Calculated properties

[MACE-MPA-0 (machine-learned potential)] Ti8MoWIr6 in I4/mmm: frequency of the lowest Γ-point optical mode (negative values denote imaginary frequencies) = 42.80 cm^-1
[r2SCAN+D3(BJ)] C22H8NiO6S12 in P2_1/c: frequency of the lowest Γ-point optical mode (negative values denote imaginary frequencies) = 11.13 cm^-1
[GAM] Pb3HgSe2Te2 in Amm2: calculated bandgap = 0.37 eV
[HSE06] A15 V3Au in Pm-3n, -1% [001] uniaxial strain: calculated bandgap = 0.00 eV; vs observed: unstrained V3Au (A15, Pm-3n): band gap = 0 eV (a metal, no gap)